SrLaIr2Ga2 intermetallic [P-3m1, #164] by r²SCAN -> iridium electric field gradient (Vzz) 22.1 ×10²¹ V/m², EFG asymmetry parameter η at the Ir site 0.00, absolute value of the nuclear quadrupole coupling constant of iridium 436 MHz, highest pure quadrupole resonance frequency of iridium 218 MHz
Hf3O3N2 [Cmcm, #63], chromium substituting for hafnium (Cr_Hf), 8f position, fractional coordinates 0, 0.14, 0.56, synthesis conditions most favouring the defect by r2SCAN with HSE06 band edges -> energy of formation for net charge +2 with the electron chemical potential at the VBM 0.68 eV, energy of formation for net charge +1 with the electron chemical potential at the VBM 1.44 eV, energy of formation for net charge 0 with the electron chemical potential at the VBM 2.61 eV, energy of formation for net charge -1 with the electron chemical potential at the VBM 4.34 eV, energy of formation for net charge -2 with the electron chemical potential at the VBM 7.93 eV
lithium iridium fluoride Li2IrF6 [P42/mnm, #136], 193Ir Mössbauer spectrum by r²SCAN -> Ir quadrupole splitting -6.58 mm/s, iridium electric field gradient (Vzz) -42.5 ×10²¹ V/m², EFG asymmetry parameter η at the Ir site 0.14
rhombohedral LaAlO3 (0001) with a Ge4As2Te7 (0001) overlayer by r2SCAN+rVV10 with HSE06 band edges (remark: this method missed its lab check) -> CBM of Ge4As2Te7 relative to LaAlO3 -2.20 eV
V2CoPt3 intermetallic [Cmmm, #65] by r2SCAN + SOC -> orbital moment μL of Co for b-axis magnetisation 0.077 Bohr magnetons
Rh2O3(II)-type Ga2O3, valence-band holes by HSE06 + SOC -> thermoelectric power (TEP) at room temperature with doping of 1e+18 per cubic centimetre 800 uV/K, thermoelectric power (TEP) at room temperature with doping of 1e+19 per cubic centimetre 602 uV/K, thermoelectric power (TEP) at room temperature with doping of 1e+20 per cubic centimetre 405 uV/K, thermoelectric power (TEP) at room temperature with doping of 1e+21 per cubic centimetre 216 uV/K
MnPSe3 [C2/m, #12] by r2SCAN + SOC -> orbital moment μL of Mn for b-axis magnetisation 0.015 Bohr magnetons, μ_orb of Mn (spins ∥ [1 0 0.01]) 0.015 Bohr magnetons
Cr2FeNi [Cmm2] by r²SCAN -> N(EF) 0.77 per eV per atom
V3Mo3Al2 intermetallic [R32, #155] by r²SCAN -> spin-wave stiffness coefficient 586 meV Å², exchange stiffness 2.3 pJ/m
IrAgZn6 intermetallic [Pmm2, #25], 193Ir Mössbauer spectrum by r²SCAN -> Ir quadrupole splitting 1.20 mm/s, iridium electric field gradient (Vzz) 7.16 ×10²¹ V/m², EFG asymmetry parameter η at the Ir site 0.73
lanthanum tin nitride La7Sn3N2 [Cmmm, #65] by r²SCAN -> universal anisotropic index 0.83
SrY3Ir intermetallic [P21/m, #11] by r²SCAN -> EFG asymmetry parameter η at the Sr site 0.08, iridium electric field gradient (Vzz) -24.6 ×10²¹ V/m², EFG asymmetry parameter η at the Ir site 0.39
V5Se2S6 [C2/m, #12] by r2SCAN shifted to the HSE06 gap -> long-wavelength limit of the optical refractive index n∞ 3.84, high-frequency dielectric constant 14.8, n at 589 nm 3.41, long-wavelength birefringence 0.721, birefringence (λ = 589 nm) 0.659, optical absorption edge at 1 μm⁻¹ (direct transitions only) 0.93 eV
manganese gold aluminum carbide Mn4AuAlC2 [P-6m2, #187] by r²SCAN -> gold electric field gradient (Vzz) -16.3 ×10²¹ V/m², EFG asymmetry parameter η at the Au site 0.00, absolute value of the nuclear quadrupole coupling constant of gold 216 MHz, highest pure quadrupole resonance frequency of gold 108 MHz
Ti4Mn3Ga intermetallic [P4/mmm, #123] by r²SCAN -> universal anisotropic index 0.10
lanthanum bismuth sulfide LaBi3S6 [P21/m, #11] by HSE06 + SOC -> σ/τ at zero doping and T = 600 K 2e-05 ×10¹⁸ per Ω m s